Computed values

Crystal & Space group & Theory & Result \\
\hline
BaMg2Ga6 & Immm & DFT-r2SCAN & C11 102 GPa; C12 24.0 GPa; C13 23.0 GPa; C22 53.4 GPa; C23 40.5 GPa; C33 133 GPa \\
LiGaSeS & Cc & DFT-r2SCAN & C46 -1.2 GPa \\
Sc4PdIn3 & P4/mmm & DFT-r2SCAN & C11 105 GPa; C12 60.8 GPa; C13 67.8 GPa; C33 100 GPa; C44 56.0 GPa; C66 48.2 GPa \\
Sr3Pd4Si2 & C2/m & DFT-r2SCAN & C46 8.9 GPa \\
copper indium zirconium telluride (CuInZrTe$_{3}$) & Cmcm & r²SCAN+rVV10 & C11 79.6 GPa; C12 23.0 GPa; C13 12.3 GPa; C22 52.5 GPa; C23 15.9 GPa; C33 97.5 GPa \\
intermetallic Y$_{4}$RhCu$_{3}$ & Pmm2 & DFT-r2SCAN & C11 95.7 GPa; C12 64.2 GPa; C13 60.6 GPa; C22 109 GPa; C23 70.7 GPa; C33 104 GPa \\
barium tantalum oxide (BaTa$_{5}$O$_{8}$) & P4/m & DFT-r2SCAN & C11 299 GPa; C12 162 GPa; C13 80.9 GPa; C33 575 GPa; C44 93.3 GPa; C66 67.7 GPa \\
intermetallic BaSrAg$_{3}$ & Cmcm & DFT-r2SCAN & C44 17.2 GPa; C55 19.2 GPa; C66 16.3 GPa \\